{"formula": "PdRuFe2P4", "sg": "Pm, monoclinic", "xc": "r²SCAN+rVV10", "volumetric mass density [g/cm³]": 7.32, "signed distance to the hull of all other phases (positive above) [meV/atom]": 98, "cohesive energy Ec [eV atom⁻¹]": 4.85, "DOS at the Fermi level [per eV per atom]": 0.28}
{"formula": "PbTi8HfSi2C6", "sg": "R3m, rhombohedral", "xc": "r2SCAN", "volumetric mass density [g/cm³]": 6.42, "signed distance to the hull of all other phases (positive above) [meV/atom]": 36, "cohesive energy Ec [eV atom⁻¹]": 6.52, "DOS at the Fermi level [per eV per atom]": 0.33}
{"formula": "ZrTaC2", "sg": "P4/mmm", "case": "no spin", "xc": "r2SCAN", "volumetric mass density [g/cm³]": 10.27, "cohesive energy Ec [eV atom⁻¹]": 8.07, "DOS at the Fermi level [per eV per atom]": 0.271}
{"formula": "Au5SbS4", "sg": "P1, triclinic", "xc": "r²SCAN+rVV10", "volumetric mass density [g/cm³]": 8.80, "signed distance to the hull of all other phases (positive above) [meV/atom]": 76, "cohesive energy Ec [eV atom⁻¹]": 3.46}
{"formula": "Ge2SeS", "sg": "Pmc21, orthorhombic", "xc": "rev-vdW-DF2", "volumetric mass density [g/cm³]": 4.78, "signed distance to the hull of all other phases (positive above) [meV/atom]": 9}
{"formula": "Y2CuTe4", "sg": "Fd-3m", "xc": "r2SCAN", "volumetric mass density [g/cm³]": 5.53, "signed distance to the hull of all other phases (positive above) [meV/atom]": 89, "cohesive energy Ec [eV atom⁻¹]": 4.18, "DOS at the Fermi level [per eV per atom]": 0.40}
{"formula": "ZrZn2O4", "sg": "Pca21, orthorhombic", "xc": "r2SCAN", "volumetric mass density [g/cm³]": 5.91, "signed distance to the hull of all other phases (positive above) [meV/atom]": 34, "cohesive energy Ec [eV atom⁻¹]": 5.36}
{"formula": "HfScLaO5", "sg": "C2/m, monoclinic", "xc": "r2SCAN", "volumetric mass density [g/cm³]": 6.65, "signed distance to the hull of all other phases (positive above) [meV/atom]": 122, "cohesive energy Ec [eV atom⁻¹]": 7.29}
{"formula": "Bi2Ra4O9", "sg": "P-1, triclinic", "xc": "r2SCAN", "volumetric mass density [g/cm³]": 8.68, "signed distance to the hull of all other phases (positive above) [meV/atom]": -15, "cohesive energy Ec [eV atom⁻¹]": 4.43}
{"formula": "GaNi3As3", "sg": "R-3m, rhombohedral", "xc": "r²SCAN+rVV10", "volumetric mass density [g/cm³]": 7.85, "signed distance to the hull of all other phases (positive above) [meV/atom]": 253, "cohesive energy Ec [eV atom⁻¹]": 3.95, "DOS at the Fermi level [per eV per atom]": 0.54}
{"formula": "Be3Sb2P4", "sg": "I-4m2, tetragonal", "xc": "r²SCAN+rVV10", "volumetric mass density [g/cm³]": 3.85, "signed distance to the hull of all other phases (positive above) [meV/atom]": 121, "cohesive energy Ec [eV atom⁻¹]": 3.66}
{"formula": "GaAg3SrSe4", "sg": "Pca21, orthorhombic", "xc": "r2SCAN", "volumetric mass density [g/cm³]": 5.67, "signed distance to the hull of all other phases (positive above) [meV/atom]": 22, "cohesive energy Ec [eV atom⁻¹]": 3.39}